S-modified Mo(110) (1.2 S nm⁻² added to the bare surface), recoil ejection of Mo from the surface, kick along the outward normal to the Mo atom, which has 10 Mo-Mo and 1 Mo-S bonds to the surface and lies 1.66 Å below the highest atom, 0.84 nm² cell at 0 K, one trajectory after a recoil of 7.748 eV | r2SCAN molecular dynamics | surface-normal KE of Mo (t = 146.1 fs) 0.76 eV | surface-normal KE of Mo (t = 192.81 fs) 0.42 eV | surface-normal KE of Mo (t = 252.26 fs) 0.26 eV